Simulation summary

Task: estimate the HSE06 result for the neutral Va<sub>V</sub> defect in monoclinic nickel metavanadate (space group C2/c) (36-atom host supercell, chemical potentials taken from the elemental phases).
Answer: defect formation energy 15.40 eV

Q: What does PET-OMat-S+D3(BJ) (machine-learned potential) give for the neutral Va<sub>In</sub> defect (site 3 of 4) in orthorhombic In<sub>4</sub>Ga<sub>2</sub>PAs<sub>5</sub> (space group Pmm2) (24-atom host supercell, chemical potentials taken from the elemental phases)?
A: The defect formation energy is 3.02 eV.

Q: What does PBEsol give for the neutral Zn<sub>Ti</sub> defect (site 3 of 3) in monoclinic Ti<sub>5</sub>Ir<sub>6</sub>Zn (space group C2/m) (24-atom host supercell, chemical potentials taken from the elemental phases)?
A: The defect formation energy is 0.43 eV.

Q: What does MACE-MPA-0 (machine-learned potential) give for the neutral B<sub>i</sub> defect in V-phase Sc<sub>2</sub>AlSi<sub>2</sub> (30-atom host supercell, chemical potentials taken from the elemental phases)?
A: The defect formation energy is 0.45 eV.

Task: estimate the HSE06+D3(BJ) result for a neutral Li interstitial in SiTe2 (space group C2/c) (36-atom cell, Te-rich) (remark: doubtful: it includes the strain energy of another functional's geometry).
Answer: defect formation energy -1.22 eV

Q: What does HSE06 give for the neutral Va<sub>Zn</sub> defect in tetragonal Ca<sub>4</sub>ZnAl (space group P4/mmm) (24-atom host supercell, chemical potentials taken from the elemental phases) (remark: doubtful: it includes the strain energy of another functional's geometry)?
A: The defect formation energy is 0.99 eV.

Task: estimate the PBEsol result for the neutral C<sub>i</sub> defect in orthorhombic Mo<sub>5</sub>Cr<sub>3</sub>N<sub>8</sub> (space group Pmm2) (32-atom host supercell, chemical potentials taken from the elemental phases) (remark: doubtful: the cells may be in different spin or electronic states, so their differences needn't come from the stated change).
Answer: defect formation energy 3.03 eV

Task: estimate the PBEsol result for the neutral Va<sub>Cd</sub> defect (site 3 of 3) in monoclinic Cd<sub>3</sub>Hg<sub>4</sub>ZnTe<sub>8</sub> (space group Pm) (32-atom host supercell, chemical potentials taken from the elemental phases).
Answer: defect formation energy 1.95 eV

Task: estimate the r²SCAN result for the neutral Ga<sub>Y</sub> defect in cubic Y<sub>3</sub>GaO (space group Pm-3m) (40-atom host supercell, chemical potentials taken from the elemental phases).
Answer: defect formation energy 1.31 eV

Task: estimate the PET-OMat-S (machine-learned potential) result for the neutral Nb<sub>W</sub> defect (next to 2 Nb and 6 W) in monoclinic NbW<sub>5</sub>Mo<sub>2</sub> (space group C2/m) (24-atom host supercell, chemical potentials taken from the elemental phases).
Answer: defect formation energy -0.10 eV

Task: estimate the r²SCAN result for the neutral Va<sub>Te</sub> defect (next to 4 Zn) in trigonal MgZn<sub>3</sub>S<sub>3</sub>Te (space group P3m1) (48-atom host supercell, chemical potentials taken from the elemental phases).
Answer: defect formation energy 2.31 eV

Task: estimate the PBEsol result for the neutral H<sub>i</sub> defect in rhombohedral Cu<sub>2</sub>Ni<sub>3</sub>Ge<sub>2</sub> (space group R-3m) (28-atom host supercell, chemical potentials taken from the elemental phases).
Answer: defect formation energy 0.31 eV

Q: What does MACE-MPA-0+D3(BJ) (machine-learned potential) give for a neutral Br vacancy in TaOCl2Br (space group C2/m) (30-atom cell, from the pure elements)?
A: The defect formation energy is 2.17 eV.

Task: estimate the PBEsol result for a neutral Co-on-Ga antisite in SrCo2Ga2 (space group I4/mmm) (25-atom cell, from the pure elements).
Answer: defect formation energy 1.70 eV

Q: What does HSE06 give for the neutral Va<sub>Pd</sub> defect in orthorhombic Rb<sub>2</sub>PdSSe (space group Imm2) (35-atom host supercell, chemical potentials taken from the elemental phases) (remark: doubtful: it includes the strain energy of another functional's geometry)?
A: The defect formation energy is 3.00 eV.

Q: What does r²SCAN give for a neutral Sc vacancy (site 1 of 2) in Y2Sc3GaN6 (space group C2/m) (36-atom cell, from the pure elements)?
A: The defect formation energy is 8.58 eV.

Q: What does PBEsol give for the neutral Va<sub>Te</sub> defect (next to 2 Be and 2 Zn) in monoclinic BeZn<sub>6</sub>S<sub>4</sub>Te<sub>3</sub> (space group Cm) (28-atom host supercell, chemical potentials taken from the elemental phases)?
A: The defect formation energy is 3.23 eV.

Q: What does r2SCAN+D3(BJ) give for the neutral Va<sub>F</sub> defect in trigonal ZrP<sub>2</sub>O<sub>6</sub>F<sub>2</sub> (space group P-3) (33-atom host supercell, chemical potentials taken from the elemental phases)?
A: The defect formation energy is 5.42 eV.

Q: What does HSEsol give for the neutral Va<sub>Al</sub> defect (site 1 of 4) in trigonal aluminum (space group P31m) (54-atom host supercell, chemical potentials taken from the elemental phases) (remark: doubtful: it includes the strain energy of another functional's geometry)?
A: The defect formation energy is 0.59 eV.

Task: estimate the PBEsol result for a neutral Al interstitial in Ga3AlN2As2 (space group Cm) (32-atom cell, from the pure elements).
Answer: defect formation energy 0.62 eV

Task: estimate the PET-OMat-S (machine-learned potential) result for a neutral Pt vacancy in Co2PtTe4 (space group Fd-3m) (28-atom cell, from the pure elements).
Answer: defect formation energy 0.49 eV

Task: estimate the HSE06 result for the neutral Va<sub>Ca</sub> defect (next to 4 Se and 2 Te) in tetragonal Ca<sub>5</sub>Se<sub>4</sub>Te (space group I4/m) (30-atom host supercell, chemical potentials taken from the elemental phases) (remark: doubtful: it includes the strain energy of another functional's geometry).
Answer: defect formation energy 7.03 eV

Q: What does r²SCAN give for the neutral Va<sub>O</sub> defect (3-fold site) in monoclinic PdAgO<sub>2</sub> (space group C2/m) (24-atom host supercell, chemical potentials taken from the elemental phases)?
A: The defect formation energy is 2.09 eV.

Q: What does LDA give for the neutral B<sub>i</sub> defect in monoclinic PdZrMoSe<sub>6</sub> (space group Cm) (27-atom host supercell, chemical potentials taken from the elemental phases) (remark: doubtful: it includes the strain energy of another functional's geometry)?
A: The defect formation energy is 1.16 eV.

Task: estimate the r2SCAN+rVV10 result for the neutral N<sub>i</sub> defect in orthorhombic Ti<sub>2</sub>NbCo<sub>2</sub>Al<sub>3</sub> (space group Pmm2) (32-atom host supercell, chemical potentials taken from the elemental phases) (remark: doubtful: it includes the strain energy of another functional's geometry).
Answer: defect formation energy -2.37 eV

Q: What does PET-MAD-S 1.6 (machine-learned potential) give for the neutral B<sub>i</sub> defect in orthorhombic Sc<sub>4</sub>Sb<sub>3</sub>Te (space group Cmmm) (32-atom host supercell, chemical potentials taken from the elemental phases)?
A: The defect formation energy is 2.31 eV.

Q: What does rVV10 give for the neutral Se<sub>Te</sub> defect (next to 1 Hf and 2 Ta) in triclinic HfTaSe<sub>2</sub>Te<sub>2</sub> (space group P-1) (24-atom host supercell, chemical potentials taken from the elemental phases) (remark: doubtful: it relaxed to a cell whose proportions differ from the given one's by over 8%)?
A: The defect formation energy is -0.71 eV.

Task: estimate the HSE06 result for a neutral Sb vacancy in LaYAsSb (space group R3m) (28-atom cell, from the pure elements) (remark: doubtful: it includes the strain energy of another functional's geometry).
Answer: defect formation energy 3.09 eV

Q: What does SevenNet-0 (machine-learned potential) give for the neutral Va<sub>Si</sub> defect (site 6 of 8) in triclinic Si<sub>8</sub>Ge<sub>5</sub>Sn<sub>3</sub> (space group P1) (32-atom host supercell, chemical potentials taken from the elemental phases)?
A: The defect formation energy is 0.51 eV.

Q: What does r²SCAN give for the neutral Va<sub>Hf</sub> defect in trigonal HfNbCSn (space group P-3m1) (32-atom host supercell, chemical potentials taken from the elemental phases) (remark: doubtful)?
A: The defect formation energy is 3.95 eV.

Task: estimate the r²SCAN result for the neutral Va<sub>Si</sub> defect (site 3 of 3) in a sheet of silicon arsenide (As-rich environment, 36 atoms per supercell).
Answer: defect formation energy 2.07 eV

Q: What does MACE-MPA-0 (machine-learned potential) give for the neutral Va<sub>Ag</sub> defect (next to 10 Ag and 2 Pt) in cubic PtAg<sub>7</sub> (space group Fm-3m) (Pt-rich environment, 32 atoms per supercell)?
A: The defect formation energy is 0.86 eV.